Computed values

TaN (WC-type), (11-21) twin boundary, O on N site, substituting for N 1.5 Å from the boundary plane, one solute atom per 0.66 nm² by r²SCAN (remark: not checked against measurements) => segregation energy relative to a substitutional site in bulk TaN (negative = favorable segregation) -0.60 eV
asymmetric Σ27 35.4° (1 -4 1)/(-11 -4 5) GB in CsCl-type NiAl with Ni on Al sites, lowest arrangement found, 3.83 antisite atoms per nm² by r²SCAN (remark: not checked against measurements) => mean E_seg per antisite atom (vs. substitutional site in bulk NiAl, negative = bound) -0.61 eV
O dangling bond (backed by three Hf) with added H near the interface of amorphous HfO2 on monolayer MoS2, 2.0 Å into the amorphous HfO2 from interface 1 by HSE06+D3(BJ) (remark: one site in one model; the carrier is trapped on other atoms nearby; a lower structure may be missing; not checked against measurements) => binding energy (positive if bound) relative to interstitial H 5.4 Å into the amorphous HfO2 (Fermi level at the VBM of monolayer MoS2) -0.20 eV
Re_B in free-standing monolayer h-BN by HSE06 (remark: such sites, shapes and spins missed their lab check) => d_min(Re–N) in charge state -1 1.94 Å, Re Bader charge, charge state -1 0.86 e
vacant O site in amorphous In–Ga–Zn oxide (In:Ga:Zn = 5:1:3) by HSE06 (relaxed in HSE06) + transition-state theory with r2SCAN prefactors (remark: a learned potential made the glass; not checked against measurements) => SD over samples of the activation energy for defect diffusion (charge +2, 100–400 °C) 0.23 eV
gas-phase dissociative ionization e⁻ + ZrCp(NH2)2 → Zr(NH2)2⁺ + Cp + 2 e⁻ by B2GP-PLYP-D3(BJ)//ωB97X-D3(BJ) (remark: not checked against measurements) => thermochemical onset at 0 K 10.70 eV
bare C54-phase TiSi2(001), surface Si atom (bonded to Si and 3 Ti, and to C of the adsorbate; 0.1 Å above the adsorbate-free surface's top heavy atom) beside intact adsorbed W(CO)6, coverage 0.64 per nm² by r2SCAN on r2SCAN+rVV10 geometries (remark: the thin slab distorts; the surface is metastable, as it has a lower form; at best metastable, as a reacted form is lower) => ground-state Bader charge of Si 0.27 e, Q_Bader of Si (final state, incl. core-hole charge) -0.43 e
NiSi (space group Pnma), randomly placed Ni vacancies, 6.2 per 100 lattice sites, or 12% of the Ni sites by r2SCAN on PBEsol geometries (remark: a cell changed shape, which a film might not allow) => N(EF) 0.27 states/(eV atom)
first transition state in the aqueous cleavage of the P-O bond of PO(OH)2-OPO(OH)2 (a cluster model of phosphosilicate glass) by HF with H3O⁺, 3 further explicit waters, etchant at 1 mol/L, its parts already together, associative path; at this point: P-F forms and 3 H transfers by ωB97M-V/SMD//B3LYP-D4 => WBI of the P–O bond to the leaving group 0.56, q_IAO(central P) 2.25 e, IAO charge q(O) of the leaving atom -0.95 e, Wiberg bond order of the P–F bond being formed 0.40
Cu2O (space group Pn-3m), Y on Cu's site, with the pure elements as reservoirs by r2SCAN with HSE06 band edges (remark: not converged with the cell's size; not checked against measurements) => formation energy with the Fermi level at midgap -3.33 eV, thermodynamically stable charge state at EF = E_VBM + Eg/2 2 e
gas-phase reaction CrBr2 → CrBr + Br by PBE0-D3(BJ) => reactant Cr-Br distance to the leaving group 2.314 Å, summed Wiberg-Mayer bond order to the departing ligand 0.79, relaxed force constant of the cleaved bond, before cleavage 193 N/m, atoms-in-molecules (AIM) charge on the leaving ligand in the reactant -0.60 e, unrelaxed electronic dissociation energy 318 kJ mol⁻¹
GaF3(01-12) at its fivefold site, ligand transfer F* + TiCl4 → Cl* + TiFCl3, which hands Cl to a top Ga atom (originally bonded to 5 F), 2.01 nm² cell by r2SCAN+rVV10 => ZPVE correction to the adsorption energy before reaction 0.04 eV
gaseous BMe2(OSiH3)⁺, doublet, cation of: dimethyl(siloxy)borane by ωB97X-D3(BJ) => Hirshfeld spin pop. per CH3 ligand (max) 0.38, Hirshfeld spin population on the siloxo ligand 0.18
wurtzite GaN (space group P63mc, #186), Sn-on-Ga substitution, with the pure elements as reservoirs by rev-vdW-DF2 with HSE06 band edges (remark: not checked against measurements) => formation energy with the Fermi level at midgap 1.53 eV, thermodynamically stable charge state at EF = E_VBM + Eg/2 1 e
the gas-phase ion-pair formation e⁻ + MoF2Cl3 → MoF2Cl2⁺ + Cl⁻ + e⁻ by B2GP-PLYP-D3(BJ)//ωB97X-D3(BJ) (remark: not checked against measurements) => thermochemical onset at 0 K 7.80 eV
YAG (Y3Al5O12) (space group Ia-3d), interstitial C by G0W0@r2SCAN + r2SCAN relaxation energies (remark: a lower state may be missing; the host's gap may be too narrow; not converged with the cell's size; not checked against measurements) => (2+/1+) defect level above the top of the valence band 4.11 eV, (1-/2-) defect level above the top of the valence band 5.36 eV
polar orthorhombic (Pca21) Hf0.5Zr0.5O2 with Al on 12.5% of the cation sites, Ti on 6.25% of the cation sites and compensating vacancies on 3.12% of the O sites, stress-free, one quasi-random Hf13Zr13Al4Ti2O62 cell, uniform polarization reversal with the polar and spacer layers swapping roles by r²SCAN (remark: the same calculation in r2SCAN+rVV10 missed its lab check; a more distorted form of the stress-free polar phase is lower; real films switch at far lower fields) => intrinsic switching field from the maximum slope of the energy path, forward 13.1 MV/cm, intrinsic coercive field from the maximum slope of the switching path, backward 6.9 MV/cm
cleavage of the Si–O bond of Si(OSiH3)2(CH3)–OSiH3, a molecular model of a low-κ organosilicate dielectric, by a pair of HF molecules in water, 3 further explicit waters, etchant at 1 mol/L, its parts already together, direct path with no adduct by ωB97M-V/SMD//B3LYP-D4 (remark: this method missed its lab check; the change with temperature is unreliable) => largest free energy barrier at 80 °C measured from the reactants or any preceding minimum 87.5 kJ mol⁻¹, log₁₀(k_TST/s⁻¹) per bond (80 °C, [preassociated etchant] = 1 M) -0.1
α-Al2O3 (space group R-3c), P on Al's site, charge -1, spin 1/2, about C3 symmetry, nucleus: O with 3 Al at 1.78 to 1.88 Å, 2.62 Å from the atom with the most spin, mean of 3 alike by r2SCAN on HSE06 geometries (remark: in a test radical the isotropic part was over 25% off the all-electron value) => isotropic part of the ¹⁷O hyperfine tensor -19.4 MHz, oxygen-17 anisotropic hyperfine constant b, defined by A∥ = a + 2b -4.38 MHz
Zr on Cl's site in free-standing monolayer ZrNCl (β) by rev-vdW-DF2 (remark: depends on the cell's size; a carrier spreads over the cell; such values missed their lab check) => (2+/1+) defect level above the top of the valence band 0.92 eV, (2+/1+) defect level below the bottom of the conduction band 0.99 eV, (+2/+1) transition level referenced to vacuum -5.96 eV
β-Si3N4 (space group P63/m, #176), N vacancy next to a Si antisite on the N site, charge -3, spin 1/2, on the N site with 3 Si at a mean 1.74 Å and the N site with 3 Si at a mean 1.74 Å, about C1 symmetry by DD-PBE0 on HSE06 geometries => net spin magnetization summed over all N sites 0.27 electrons, net spin magnetization summed over all Si sites 0.73 electrons
loss of one H atom from adsorbed NH3 to the Ir(111) surface, leaving NH2* and H*, at a fluorine precoverage of 7.8 atoms per nm², 1.03 nm² cell by RPBE//rev-vdW-DF2 (remark: not checked against measurements) => ΔrE for separately adsorbed species 1.29 eV
H-passivated Si(001)-(2×1), reaction GaCl3(g) + H* → GaCl2* + HCl(g) (exchange with a surface group; the two bonds swap partners) at a surface Ge atom next to Ge, 2.36 nm² cell by r2SCAN+rVV10 (remark: not checked against measurements) => adsorption energy of the reactant before it reacts (negative values mean binding) -0.72 eV, ΔE_rxn from the separated reactants to the separated products 0.04 eV, ΔE_rxn from the separated reactants to the adsorbed products, prior to desorption -0.35 eV, desorption energy of the gaseous product 0.39 eV
α-quartz SiO2 (space group P3221, #154), H interstitial defect next to a B-on-Si substitution, net spin 1 μB at charge -1 and 0 μB at charge -2 by DD-r2SCAN (remark: one charge is never the lowest (negative U); it has rearranged away from the named sites; the pair isn't bound at some charges; one vibration describes it poorly; such barriers missed their lab check, and real ones can be far lower) => ΔEb for electron capture, q = -1 (classical, from potential energy curves along the configuration coordinate) 0.02 eV, Marcus-theory energy barrier to electron capture, initial charge -1 0.01 eV, activation barrier for capture of a hole at charge -2, Marcus model 1.73 eV
V (space group Im-3m, #229), 1/2⟨111⟩ mixed dislocation with a character angle of 71°, Burgers vector 1/2⟨111⟩, line along ⟨111⟩, glide plane (110), dipole array with cores 21 Å apart by RPBE on PBEsol geometries (remark: not checked against measurements) => dislocation energy per unit length, including core and elastic contributions 0.546 eV/Å
AlSb (space group F-43m, #216), S-on-Sb substitution by DD-RSH-CAM (remark: this method missed its lab check) => highest stable charge q 1 e
perovskite BaTiO3 with 5 Hf for Ti in 8 formula units, one quasi-random cell, stress-free, space group Amm2, pseudocubic axes a ≤ b ≤ c by PBEsol (remark: the same calculation in r2SCAN+rVV10 missed its lab check; the cell is polar, so this may be a frozen ferroelectric's response; its symmetry isn't settled) => soft-mode wavenumber along a 97 1/cm, frequency of the soft mode polarized along b 94 1/cm, soft phonon frequency for polarization along c 94 1/cm, soft-mode fraction of the ionic dielectric constant along a 0.22, soft-mode fraction of the ionic dielectric constant along b 0.11, relative contribution of the soft mode to the lattice dielectric constant along c 0.11
conversion of HF and Si(OH)2(CH2Cl)(OSiH3) to SiH3(OH) and SiF(OH)2(CH2Cl) in an aqueous medium, undissociated molecules at 1 mol/L in pure water, no explicit solvent by DLPNO-CCSD(T)/CBS//B3LYP-D4 plus ωB97M-V/SMD solvation (remark: checked against only a few measurements; the continuum hydrates HF too weakly) => ΔG_rxn at 25 °C -24.9 kJ mol⁻¹
cross-layer Cl_SV_S complex in suspended monolayer 2H-WS2 by rev-vdW-DF2 (remark: not checked against measurements) => E_f(q=0), references Cl2 gas and α-S 3.91 eV
gas-phase dissociation SiH3(OiPr) → SiH2(OiPr) + H by r2SCAN-D4//ωB97X-D3(BJ) (remark: not checked against measurements) => bond dissociation energy (BDE) at 0 K 3.70 eV
Si(100)-(2×1), with one Cl on each dimer atom, O atom (in C3H6O2; bonded to H and C) of reacted EtCOOH (inserted into a surface Si-Si bond), coverage 0.85 per nm² by r2SCAN ΔSCF on r2SCAN+rVV10 geometries (remark: other products may be lower) => O 1s core ionization energy (relative to the vacuum level of the surface with no adsorbate, calibrated using one experimental peak) 538.29 eV
organosilicate glass (SiCOH) with one methyl group to three Si (modelled as Si30C10O55H30), reaction Si-O + H2O → Si-OH + H-O of one molecule with one Si-O bond, at one 1.63 Å bond picked for a low product, with the attacked Si bonded to 3 O and 1 C, and the leaving O to 2 Si at an angle of 151° to the bond, in the product by r2SCAN+rVV10 (remark: the glass is a bond-switching model) => Si(attacked)–O(leaving) distance 3.87 Å, Si–O distance (attacked atom to the molecule's O) 1.64 Å, separation between the incoming molecule's O and the transferred H 1.77 Å, r(leaving O···transferred H) 0.98 Å